- BaAlGaSe4 (Ama2): HSE06 (remark: doubtful: it includes the strain energy of another functional's geometry) energy of mixing from BaGa2Se4 and BaAl2Se4 in the Cccm structure 1.063 meV/atom